First-principles data

Task: estimate the r²SCAN+rVV10 result for a surface Al atom (bonded to 6 Ru and 2 Al, and to N and Ta of the adsorbate; 0.2 Å above the adsorbate-free surface's top heavy atom) beside reacted Ta(NMe2)5 (split into C8H24N4Ta (on Al and Ru), C2H5N (on Al and Ru) and H (on Ru)) on clean RuAl(110) slab (coverage 1.00 per nm²) (remark: other products may be lower).
Answer: shortest Al–Ru bond length 2.57 angstrom, longest Al–Ru bond 2.75 angstrom, Al-Al bond length (min) 2.93 angstrom, Al-Al bond length (max) 2.99 angstrom, Al(surface)-N(adsorbate) bond distance 2.04 angstrom and Al(surface)-Ta(adsorbate) bond distance 3.30 angstrom